[r2SCAN-L] trigonal NbMo2S3Se3 (P3m1), +0.5% uniaxial strain along [1-100]: density of states within about 0.2 eV of the Fermi level = 0.324 states/eV per atom
[TM] tetragonal BaPbUCoO6 (P4/nmm) (remark: doubtful): density of states within about 0.4 eV of the Fermi level = 0.503 states/eV per atom, spin polarisation near the Fermi level = -20.32 %
[MS0] cubic Si (Ia-3), +3.6% uniaxial strain along [001], other dimensions held: energy relative to the unstrained cell = 14.48 meV/atom, uniaxial stress, positive in tension = 7.039 GPa
[DFT-PBEsol] Al2O3 (C2/m): theoretical smallest direct gap = 4.512 eV; vs experimental value: Al2O3 (corundum, R-3c): band gap 9.1 eV (300 K, normal-incidence specular reflectance)